{"formula": "Ba3 Bi4 O12", "sg": "Im-3m", "xc": "r²SCAN", "unscreened free-carrier plasma energy ħω_p [eV]": 3.12, "lowest-energy plasmon [eV]": 1.66, "width of the transparency window above the plasmon [eV]": 0.23, "fraction of incident sunlight absorbed by an opaque specimen [%]": 61, "visible light transmittance of a 10 nm film [%]": 84, "average interband contribution to Im(ε) in the 800–2500 nm range": 4.1}
{"formula": "D019 Zr3Al", "xc": "r²SCAN", "unscreened free-carrier plasma energy ħω_p [eV]": 2.52, "smallest principal value of unscreened ħω_p [eV]": 2.11, "lowest-energy plasmon [eV]": 15.94, "fraction of incident sunlight absorbed by an opaque specimen [%]": 40, "visible light transmittance of a 10 nm film [%]": 19, "hyperbolic spectral bandwidth Δ(ħω) [eV]": 0.00}
{"formula": "Ag2 Y1 Zn1", "sg": "Cmcm", "xc": "r²SCAN", "unscreened free-carrier plasma energy ħω_p [eV]": 5.03, "smallest principal value of unscreened ħω_p [eV]": 4.81, "lowest-energy plasmon [eV]": 10.55, "negative of the ratio of the real to the imaginary part of the permittivity at 633 nm": 1.2, "fraction of incident sunlight absorbed by an opaque specimen [%]": 28, "visible light transmittance of a 10 nm film [%]": 41}
{"formula": "La3Rh2Au2Ge4", "sg": "Immm", "xc": "r²SCAN", "unscreened free-carrier plasma energy ħω_p [eV]": 3.28, "smallest principal value of unscreened ħω_p [eV]": 2.90, "lowest-energy plasmon [eV]": 13.64, "fraction of incident sunlight absorbed by an opaque specimen [%]": 51, "visible light transmittance of a 10 nm film [%]": 31, "hyperbolic spectral bandwidth Δ(ħω) [eV]": 0.00}
{"formula": "rock-salt YAs", "sg": "Fm-3m", "xc": "r²SCAN", "unscreened free-carrier plasma energy ħω_p [eV]": 1.74, "lowest-energy plasmon [eV]": 10.83, "fraction of incident sunlight absorbed by an opaque specimen [%]": 63, "visible light transmittance of a 10 nm film [%]": 40, "average interband contribution to Im(ε) in the 800–2500 nm range": 5.7}
{"formula": "Ca2Rh2Ge", "sg": "C2/c", "xc": "r²SCAN", "unscreened free-carrier plasma energy ħω_p [eV]": 2.55, "smallest principal value of unscreened ħω_p [eV]": 1.95, "lowest-energy plasmon [eV]": 11.25, "fraction of incident sunlight absorbed by an opaque specimen [%]": 47, "visible light transmittance of a 10 nm film [%]": 27, "hyperbolic spectral bandwidth Δ(ħω) [eV]": 0.00}
{"formula": "VMnRuGa", "sg": "P4mm", "xc": "r²SCAN", "unscreened free-carrier plasma energy ħω_p [eV]": 3.38, "smallest principal value of unscreened ħω_p [eV]": 1.15, "lowest-energy plasmon [eV]": 19.11, "fraction of incident sunlight absorbed by an opaque specimen [%]": 45, "visible light transmittance of a 10 nm film [%]": 16, "hyperbolic spectral bandwidth Δ(ħω) [eV]": 0.06}
{"formula": "Au1 Ba2 Ir3 Sn4", "sg": "P-4m2", "xc": "r²SCAN", "unscreened free-carrier plasma energy ħω_p [eV]": 3.68, "smallest principal value of unscreened ħω_p [eV]": 2.01, "lowest-energy plasmon [eV]": 11.69, "negative of the ratio of the real to the imaginary part of the permittivity at 633 nm": 0.45, "fraction of incident sunlight absorbed by an opaque specimen [%]": 39, "visible light transmittance of a 10 nm film [%]": 36}
{"formula": "ScTa5C5", "sg": "C2/m", "xc": "r²SCAN", "unscreened free-carrier plasma energy ħω_p [eV]": 3.57, "smallest principal value of unscreened ħω_p [eV]": 3.29, "lowest-energy plasmon [eV]": 22.89, "fraction of incident sunlight absorbed by an opaque specimen [%]": 48, "visible light transmittance of a 10 nm film [%]": 25, "hyperbolic spectral bandwidth Δ(ħω) [eV]": 0.00}
{"formula": "Cu1 Pt1 Rh1", "sg": "P3m1", "xc": "r²SCAN", "unscreened free-carrier plasma energy ħω_p [eV]": 6.14, "smallest principal value of unscreened ħω_p [eV]": 3.46, "negative of the ratio of the real to the imaginary part of the permittivity at 633 nm": 0.80, "fraction of incident sunlight absorbed by an opaque specimen [%]": 24, "visible light transmittance of a 10 nm film [%]": 18, "hyperbolic spectral bandwidth Δ(ħω) [eV]": 0.00}
{"formula": "P1 Pt5 Tl1", "sg": "P4/mmm", "xc": "r²SCAN", "unscreened free-carrier plasma energy ħω_p [eV]": 3.54, "smallest principal value of unscreened ħω_p [eV]": 3.29, "lowest-energy plasmon [eV]": 18.65, "fraction of incident sunlight absorbed by an opaque specimen [%]": 41, "visible light transmittance of a 10 nm film [%]": 16, "hyperbolic spectral bandwidth Δ(ħω) [eV]": 0.00}
{"formula": "Ca2PtSi2", "sg": "C2/m", "xc": "r²SCAN", "unscreened free-carrier plasma energy ħω_p [eV]": 3.48, "smallest principal value of unscreened ħω_p [eV]": 2.13, "lowest-energy plasmon [eV]": 14.36, "fraction of incident sunlight absorbed by an opaque specimen [%]": 52, "visible light transmittance of a 10 nm film [%]": 35, "hyperbolic spectral bandwidth Δ(ħω) [eV]": 0.00}
{"formula": "Ag1 Pt1 Sr4", "sg": "P4/mmm", "xc": "r²SCAN", "unscreened free-carrier plasma energy ħω_p [eV]": 3.10, "smallest principal value of unscreened ħω_p [eV]": 3.03, "lowest-energy plasmon [eV]": 2.98, "width of the transparency window above the plasmon [eV]": 0.00, "negative of the ratio of the real to the imaginary part of the permittivity at 633 nm": 1.2, "fraction of incident sunlight absorbed by an opaque specimen [%]": 38}
{"formula": "Ge1 Li1 Zn1", "sg": "P-6m2", "xc": "r²SCAN", "unscreened free-carrier plasma energy ħω_p [eV]": 4.04, "smallest principal value of unscreened ħω_p [eV]": 2.61, "lowest-energy plasmon [eV]": 14.29, "fraction of incident sunlight absorbed by an opaque specimen [%]": 49, "visible light transmittance of a 10 nm film [%]": 16, "hyperbolic spectral bandwidth Δ(ħω) [eV]": 0.00}
{"formula": "Pt4 Y3 Zn2", "sg": "C2/m", "xc": "r²SCAN", "unscreened free-carrier plasma energy ħω_p [eV]": 3.95, "smallest principal value of unscreened ħω_p [eV]": 3.39, "lowest-energy plasmon [eV]": 13.13, "negative of the ratio of the real to the imaginary part of the permittivity at 633 nm": 0.16, "fraction of incident sunlight absorbed by an opaque specimen [%]": 42, "visible light transmittance of a 10 nm film [%]": 31}
{"formula": "K1 Li6 O6 Zr1", "sg": "R-3m", "xc": "r²SCAN", "unscreened free-carrier plasma energy ħω_p [eV]": 1.60, "smallest principal value of unscreened ħω_p [eV]": 1.46, "lowest-energy plasmon [eV]": 1.69, "width of the transparency window above the plasmon [eV]": 4.63, "fraction of incident sunlight absorbed by an opaque specimen [%]": 76, "visible light transmittance of a 10 nm film [%]": 95}
{"formula": "La1 Ni2 Sc1 Sn2", "sg": "P-3m1", "xc": "r²SCAN", "unscreened free-carrier plasma energy ħω_p [eV]": 3.63, "smallest principal value of unscreened ħω_p [eV]": 3.39, "lowest-energy plasmon [eV]": 13.55, "fraction of incident sunlight absorbed by an opaque specimen [%]": 52, "visible light transmittance of a 10 nm film [%]": 32, "hyperbolic spectral bandwidth Δ(ħω) [eV]": 0.00}
{"formula": "Al1 In1 Pd3", "sg": "P2_1/m", "xc": "r²SCAN", "unscreened free-carrier plasma energy ħω_p [eV]": 5.37, "smallest principal value of unscreened ħω_p [eV]": 4.64, "negative of the ratio of the real to the imaginary part of the permittivity at 633 nm": 0.59, "fraction of incident sunlight absorbed by an opaque specimen [%]": 33, "visible light transmittance of a 10 nm film [%]": 34, "hyperbolic spectral bandwidth Δ(ħω) [eV]": 0.00}
{"formula": "SrCa2", "sg": "P-3m1", "xc": "r²SCAN", "unscreened free-carrier plasma energy ħω_p [eV]": 3.52, "smallest principal value of unscreened ħω_p [eV]": 3.38, "lowest-energy plasmon [eV]": 4.09, "width of the transparency window above the plasmon [eV]": 0.00, "negative of the ratio of the real to the imaginary part of the permittivity at 633 nm": 2.1, "fraction of incident sunlight absorbed by an opaque specimen [%]": 27}
{"formula": "Sc4Ni2Cu", "sg": "R-3m", "xc": "r²SCAN", "unscreened free-carrier plasma energy ħω_p [eV]": 3.62, "lowest-energy plasmon [eV]": 12.92, "negative of the ratio of the real to the imaginary part of the permittivity at 633 nm": 0.08, "fraction of incident sunlight absorbed by an opaque specimen [%]": 44, "visible light transmittance of a 10 nm film [%]": 40, "hyperbolic spectral bandwidth Δ(ħω) [eV]": 0.00}
{"formula": "SrRu2GeP", "sg": "I4mm", "xc": "r²SCAN", "unscreened free-carrier plasma energy ħω_p [eV]": 3.94, "smallest principal value of unscreened ħω_p [eV]": 3.62, "lowest-energy plasmon [eV]": 15.60, "fraction of incident sunlight absorbed by an opaque specimen [%]": 54, "visible light transmittance of a 10 nm film [%]": 35, "hyperbolic spectral bandwidth Δ(ħω) [eV]": 0.00}
{"formula": "Al3 Hf3 Ir2 Rh1", "sg": "P-62m", "xc": "r²SCAN", "unscreened free-carrier plasma energy ħω_p [eV]": 3.60, "smallest principal value of unscreened ħω_p [eV]": 2.47, "lowest-energy plasmon [eV]": 18.23, "fraction of incident sunlight absorbed by an opaque specimen [%]": 47, "visible light transmittance of a 10 nm film [%]": 21, "hyperbolic spectral bandwidth Δ(ħω) [eV]": 0.00}
{"formula": "Al1 Cu1 La1", "sg": "P-62m", "xc": "r²SCAN", "unscreened free-carrier plasma energy ħω_p [eV]": 2.40, "smallest principal value of unscreened ħω_p [eV]": 2.01, "lowest-energy plasmon [eV]": 12.80, "negative of the ratio of the real to the imaginary part of the permittivity at 633 nm": 0.11, "fraction of incident sunlight absorbed by an opaque specimen [%]": 39, "visible light transmittance of a 10 nm film [%]": 20}
{"formula": "Cu2 Pt5", "sg": "C2/c", "xc": "r²SCAN", "unscreened free-carrier plasma energy ħω_p [eV]": 3.33, "smallest principal value of unscreened ħω_p [eV]": 2.90, "negative of the ratio of the real to the imaginary part of the permittivity at 633 nm": 0.67, "fraction of incident sunlight absorbed by an opaque specimen [%]": 27, "visible light transmittance of a 10 nm film [%]": 19, "hyperbolic spectral bandwidth Δ(ħω) [eV]": 0.00}